Calculations on the reaction Ir(C2H4)2Cp(g) + 18 HCOOH(g) → Ir(s) + 27 CO(g) + 31/2 H2(g) + 9 H2O(g) with rev-vdW-DF2 (remark: this method missed its lab check, putting depositions too far uphill) yield a reaction energy from total electronic energies of 28.09 eV, a Gibbs reaction energy at 200 °C, all gases at 1 bar each of 1.60 eV, a Gibbs reaction energy at 300 °C, all gases at 1 bar each of -2.96 eV and a Gibbs reaction energy at 400 °C, all gases at 1 bar each of -7.53 eV. With rev-vdW-DF2, we obtain for the decomposition reaction Mo(CO)6(g) → Mo(s) + 6CO(g) (remark: this method missed its lab check, putting depositions too far uphill) a reaction energy from total electronic energies of 5.08 eV, a Gibbs reaction energy at 200 °C, all gases at 1 bar each of 1.32 eV, a Gibbs reaction energy at 300 °C, all gases at 1 bar each of 0.61 eV and a Gibbs reaction energy at 400 °C, all gases at 1 bar each of -0.10 eV. With RPBE//rev-vdW-DF2, we obtain for the reaction Pt(CH3)2(CO)2(g) + SiH3N(CH3)2(g) → PtSi(s) + CH3NCH2(g) + 2 CO(g) + 2 H2(g) + 2 CH3(g) (remark: this method missed its lab check, putting depositions too far uphill) a reaction energy from total electronic energies of 3.94 eV, a Gibbs reaction energy at 200 °C, all gases at 1 bar each of 0.26 eV, a Gibbs reaction energy at 300 °C, all gases at 1 bar each of -0.39 eV and a Gibbs reaction energy at 400 °C, all gases at 1 bar each of -1.04 eV. Calculations on the reaction Ru(C2H5)Cp(CO)2(g) + 19/3 O3(g) → Ru(s) + 7 CO2(g) + 2 CO(g) + 5 H2O(g) with optB88-vdW//rev-vdW-DF2 (remark: this method missed its lab check, putting depositions too far uphill) yield a reaction energy from total electronic energies of -46.53 eV, a Gibbs reaction energy at 200 °C, all gases at 1 bar each of -50.79 eV, a Gibbs reaction energy at 300 °C, all gases at 1 bar each of -51.71 eV and a Gibbs reaction energy at 400 °C, all gases at 1 bar each of -52.62 eV. Calculations on the reaction Ni(CH2CHCH2)2(g) + SiH3N(CH3)2(g) → NiSi(s) + 2 CH3CHCH2(g) + HN(CH3)2(g) with optB88-vdW//rev-vdW-DF2 (remark: this method missed its lab check, putting depositions too far uphill) yield a reaction energy from total electronic energies of -2.40 eV, a Gibbs reaction energy at 200 °C, all gases at 1 bar each of -2.94 eV, a Gibbs reaction energy at 300 °C, all gases at 1 bar each of -3.09 eV and a Gibbs reaction energy at 400 °C, all gases at 1 bar each of -3.24 eV. With r2SCAN+rVV10//rev-vdW-DF2, we obtain for RhF$_6$(g) + 3/2 SiH$_4$(g) → Rh(s) + 3/2 SiF$_4$(g) + 3 H$_2$(g) (remark: this method missed its lab check, putting depositions too far uphill) a reaction energy from total electronic energies of -15.61 eV, a Gibbs reaction energy at 200 °C, all gases at 1 bar each of -16.67 eV, a Gibbs reaction energy at 300 °C, all gases at 1 bar each of -16.88 eV and a Gibbs reaction energy at 400 °C, all gases at 1 bar each of -17.09 eV. With optB88-vdW//rev-vdW-DF2, we obtain for the reaction 2 RhAl(s) + [RhCl3]2(g) → 4 Rh(s) + [AlCl3]2(g) (remark: this method missed its lab check, putting depositions too far uphill) a reaction energy from total electronic energies of -6.55 eV, a Gibbs reaction energy at 200 °C, all gases at 1 bar each of -6.38 eV, a Gibbs reaction energy at 300 °C, all gases at 1 bar each of -6.35 eV and a Gibbs reaction energy at 400 °C, all gases at 1 bar each of -6.32 eV. Calculations on the reaction 1/2 Ir(s) + H2O2(g) → 1/2 IrO2(s) + H2O(g) with RPBE//rev-vdW-DF2 (remark: not checked against measurements) yield a reaction energy from total electronic energies of -2.03 eV, a Gibbs reaction energy at 200 °C, all gases at 1 bar each of -1.90 eV, a Gibbs reaction energy at 300 °C, all gases at 1 bar each of -1.87 eV and a Gibbs reaction energy at 400 °C, all gases at 1 bar each of -1.83 eV. With RPBE//rev-vdW-DF2, we obtain for the reaction Co(acac)2(g) + SiHCl3(g) → CoSi(s) + 2/3 CH2CCHCCH(g) + 4/3 C2H4(g) + 4 CO(g) + 2 H2(g) + 3 HCl(g) (acac: acetylacetonate) (remark: this method missed its lab check, putting depositions too far uphill) a reaction energy from total electronic energies of 8.52 eV, a Gibbs reaction energy at 200 °C, all gases at 1 bar each of 1.01 eV, a Gibbs reaction energy at 300 °C, all gases at 1 bar each of -0.33 eV and a Gibbs reaction energy at 400 °C, all gases at 1 bar each of -1.67 eV. Calculations on the reaction Co(tmeda)Cl2(g) + 3 SiH2Cl2(g) → CoSi2(s) + tmeda(g) + SiCl2(g) + 6 HCl(g) (tmeda: tetramethylethylenediamine) with rev-vdW-DF2 (remark: this method missed its lab check, putting depositions too far uphill) yield a reaction energy from total electronic energies of 3.37 eV, a Gibbs reaction energy at 200 °C, all gases at 1 bar each of 0.72 eV, a Gibbs reaction energy at 300 °C, all gases at 1 bar each of 0.22 eV and a Gibbs reaction energy at 400 °C, all gases at 1 bar each of -0.29 eV. Calculations on the net deposition reaction MoCl$_5$ (g) + 13⁄4 SiH$_3$Cl (g) -> MoSi$_2$ (s) + 5⁄4 SiCl$_4$ (g) + 13⁄4 H$_2$ (g) + 13⁄4 HCl (g) with RPBE//rev-vdW-DF2 (remark: this method missed its lab check, putting depositions too far uphill) yield a reaction energy from total electronic energies of -2.13 eV, a Gibbs reaction energy at 200 °C, all gases at 1 bar each of -3.82 eV, a Gibbs reaction energy at 300 °C, all gases at 1 bar each of -4.14 eV and a Gibbs reaction energy at 400 °C, all gases at 1 bar each of -4.47 eV. Calculations on the reaction Ni(iPr-dad)2(g) + 3 Al(CH3)3(g) → NiAl3(s) + 6 CH3CCH(g) + 3/2 C2H2(g) + 4 HCN(g) + 14 H2(g) (iPr-dad: 1,4-diisopropyl-1,4-diazabutadiene) with RPBE//rev-vdW-DF2 (remark: this method missed its lab check, putting depositions too far uphill) yield a reaction energy from total electronic energies of 22.01 eV, a Gibbs reaction energy at 200 °C, all gases at 1 bar each of 4.66 eV, a Gibbs reaction energy at 300 °C, all gases at 1 bar each of 1.75 eV and a Gibbs reaction energy at 400 °C, all gases at 1 bar each of -1.18 eV.